r2SCANh gives orthorhombic Pb₂Ca₃O₇ [Cmc2₁] (remark: without LO-TO splitting) a highest zone-center phonon frequency of 614 cm-1. r2SCANh gives monoclinic CaGe₄O₉ [C2] a volume of 12.0 Å³/atom. HSE predicts that tetragonal Ti₇HfBa₈O₂₄ [I4mm] has a volume of 13.1 Å³/atom. r²SCAN gives hexagonal GaZr₃C₂ [P6₃/mmc] a density of 6.46 g/cm³, an energy above competing phases of 0 meV/atom, a cohesive energy of 6.77 eV/atom and a states at Fermi level of 0.24 per eV per atom. r2SCANh gives BaGa2GeS6 [P1] an electronic permittivity of 5.08, a lowest optical vibration at Γ of 54 cm⁻¹ and a highest vibration at Γ, with the longitudinal shift of 428 cm⁻¹. r2SCAN+rVV10 predicts that AcSeBr [P21/c] has a lattice thermal conductivity in its best direction at 300 K by the Boltzmann equation in r2SCAN of 1.27 W/(m K). r2SCAN, with independent particles gives rhombohedral Al₄Ir₂Mn [R3̄m] a film's extinction coefficient k at 365 nm of 1.86 and a film's refractive index n at 365 nm of 2.15. HSE06 with independent particles, at long wavelengths predicts that trigonal Zr₂PbO₆ [P3̄1m] has a long-wave birefringence by independent particles on HSE06's bands of 0.120 and a long-wave refractive index by independent particles on HSE06's bands of 2.15. r²SCAN predicts that orthorhombic SnAuNa [Pnma] has a formation energy of -0.39 eV/atom. r2SCAN+rVV10, with independent particles predicts that hexagonal SnGaTi₄ [P6̄m2] has a film's extinction coefficient k at 193 nm of 2.17 and a film's refractive index n at 193 nm of 1.99. r²SCAN gives orthorhombic GaPt₂Mg₂ [Immm] a net magnetic moment of 0.00 μB/atom. HSE06, with r2SCAN's spin-orbit correction predicts that perovskite NaSbO3 [Pnma] has a calculated band gap in the photodiode of 3.03 eV. r²SCAN predicts that the (021) surface of Sr7Pb3N2 [Pmna] has a surface energy of 0.67 J/m2. r2SCAN's bands fitted to HSE06's (with spin-orbit coupling) predicts that monoclinic Zn₂Si₂SbAs₃ [C2] has a band gap of the bands used, in HSE06 with spin-orbit coupling of 1.28 eV. r2SCAN, with independent particles predicts that InTi₂C MAX phase (gap: HSE06, wavelength: 365, period: 50, width: 15, height: 150) has a film's refractive index n at 365 nm of 2.94 and a film's extinction coefficient k at 365 nm of 2.20. r²SCAN predicts that orthorhombic CaSrGe [Pnma] has a calculated Kane energy of the transition across the least direct gap of 2.18 eV. HSE06 with spin-orbit coupling where it matters, averaged at 300 K, over all directions predicts that monoclinic InAuMgSe₃ [Cm] has a mean hole mass in HSE06 of 0.62 mₑ. r2SCAN+rVV10 predicts that tetragonal Sn₄PbTe₅ [I4/mmm] has a volume of 32.2 Å³/atom. Meep, on r2SCAN predicts that CuAu-I-type platinum manganese has a contrast of the mask's dense lines of 94.2 % and a mask's difference in best focus between two pitches of 8.6 nm. r²SCAN gives MnCr2Se2S2 [F-43m] a density of 4.53 g/cm³, an energy above competing phases of 11 meV/atom and a cohesive energy of 4.02 eV/atom. r2SCAN+U gives triclinic V₂Mg₂CuO₈ [P1̄] a density of 3.59 g/cm³. r2SCAN, from the optical spectrum predicts that orthorhombic In₂MgY₃ [Cmmm] has a plasma energy of the free electrons of 3.03 eV. r2SCAN+rVV10 predicts that tetragonal HfBa₄As₄ [P4₂/nmc] has a volume of 35.0 Å³/atom. linear response in r2SCAN gives La2RhZn16 [R3m] an electron-phonon coupling λ of 0.513.